| formula | case | functional | remark | result |
|---|---|---|---|---|
| a-GaZnO (Ga:Zn = 2:1) | Ga atom (neighbours O at 1.86, 1.87 and 1.98 Å; H at 1.54 Å; nearest metal Ga at 2.83 Å; 1.54 Å from the defect) at interstitial H (charge -1; as H on metal; nearest metals Ga at 1.5 Å, Ga at 3.3 Å, Zn at 3.3 Å, Ga at 3.3 Å and Ga at 3.4 Å) | HSE06 ΔSCF on r2SCAN geometries | not checked against measurements; a learned potential made the glass; usually not the lowest form at this charge; includes a lasting rearrangement of the glass; without the cell's charged background, about 0.2 eV higher per unit of positive charge | EB(Ga 2p) − ⟨EB(Ga 2p, defect-free film)⟩ -0.04 eV |
| amorphous Al2O3 on β-Ga2O3(-201) | Ga atom (bonded to 1 H at 1.57 Å and 3 O at 1.88 to 1.93 Å; bonded to the added H; 0.2 Å into the β-Ga2O3 from the interface) at interstitial H (charge -1; 1.1 Å into the amorphous Al2O3 from the interface) in a stack | HSE06 ΔSCF | atoms' shifts narrowly missed their lab check; one small model of the interface; the glass has partly ordered | Ga 2p core-level shift relative to the same atom in the defect-free structure -1.29 eV |
| amorphous-phase Ga₂O₃ | Ga atom (neighbours O at 1.81, 1.85, 1.88 and 1.92 Å; nearest metal Ga at 2.99 Å; 1.99 Å from the defect) at an O vacancy (charge +2; the missing O was bonded to 3 Ga; nearest metals Ga at 2.0 Å, Ga at 2.2 Å, Ga at 2.6 Å, Ga at 3.1 Å and Ga at 3.4 Å) | LAK ΔSCF on r2SCAN geometries | not checked against measurements; a learned potential made the glass; without the cell's charged background, about 0.2 eV higher per unit of positive charge | EB(Ga 2p) − ⟨EB(Ga 2p, defect-free film)⟩ 0.59 eV |
| amorphous 1:2:1 indium-gallium-zinc oxide | Ga atom (with a share of the trapped electrons; neighbours O at 1.85, 1.87 and 1.87 Å; nearest metal Zn at 2.48 Å; 1.28 Å from the defect) at an O vacancy (charge 0; the missing O was bonded to 2 Ga and 2 Zn; nearest metals Ga at 1.3 Å, Zn at 1.8 Å, Zn at 2.0 Å, Ga at 2.4 Å and Ga at 3.2 Å) | HSE06 ΔSCF on r2SCAN geometries | not checked against measurements; a learned potential made the glass; includes a lasting rearrangement of the glass | EB(Ga 2p) − ⟨EB(Ga 2p, defect-free film)⟩ -0.28 eV |